Calculated properties

Crystal; Symmetry; Functional; Result
ZnAl2As4; P21; DFT-r2SCAN; "density 4.29 g/cm³; cohesive energy 3.29 eV/atom"
ordered Cd0.8Zn0.2Te; I-4; r2SCAN+rVV10; "density 5.77 g/cm³; energy above competing phases 2 meV/atom; cohesive energy 2.47 eV/atom"
RbUO3Cl; C2/m; DFT-r2SCAN; "density 5.09 g/cm³; energy above competing phases 19 meV/atom; cohesive energy 5.58 eV/atom"
BaPbSn4; P6/mmm; DFT-r2SCAN; "density 7.30 g/cm³; cohesive energy 3.29 eV/atom; states at Fermi level 0.485 per eV per atom"
BaPbTeO6; P312; DFT-r2SCAN; "density 6.29 g/cm³; energy above competing phases -27 meV/atom; cohesive energy 4.33 eV/atom"
Hf3Nb2Ge3C; P6_3/mcm; r2SCAN+rVV10; "density 10.95 g/cm³; energy above competing phases -61 meV/atom; cohesive energy 6.83 eV/atom; states at Fermi level 0.13 per eV per atom"
AcPO4; I4_1/a; DFT-r2SCAN; "density 6.73 g/cm³; energy above competing phases 60 meV/atom; cohesive energy 6.30 eV/atom"
RbHTe; R3m; r2SCAN+rVV10; "density 3.54 g/cm³; energy above competing phases 53 meV/atom; cohesive energy 2.53 eV/atom"